Zr3TeSe5 (No. 157) by rVV10 → shear modulus (Hill average) 20.95 GPa, Young's modulus (Hill average) 51.73 GPa, elastic constant C11 96.49 GPa, elastic constant C12 21.58 GPa, elastic constant C13 11.14 GPa, elastic constant C33 40.51 GPa
NaAlPH (No. 186) by HSE06 hybrid DFT (remark: without LO-TO splitting) → top optical phonon 1665 cm⁻¹
Mg-Zr-Ru-Au compound MgZrRuAu (No. 99) by rSCAN → energy of formation -0.5 eV per atom
CsLiGeF6 (No. 149) by SevenNet-l3i5 (machine-learned potential) → shear modulus (Hill average) 12.31 GPa, Young's modulus (Hill average) 31.90 GPa, elastic constant C11 44.77 GPa, elastic constant C12 18.61 GPa, elastic constant C13 15.45 GPa, elastic constant C33 45.67 GPa
silicon ditelluride (No. 122), -0.8% uniaxial strain along [001] by DFT (PBEsol) → volume 32 Å³ per atom
Na2La2Se3S (No. 8) by r2SCAN+D3(BJ)-ATM → mean electronic relative permittivity 5.172, long-wavelength refractive index (mean over directions) 2.274
gallium bismuth antimonide Ga4BiSb3 (No. 215) by DFT-LDA → volume 28 Å³ per atom
Ca-Au-Cu compound Ca4AuCu (No. 97), -2% biaxial strain in the (001) plane by DFT-LDA → density of states within about 0.2 eV of the Fermi level 0.740 states/eV per atom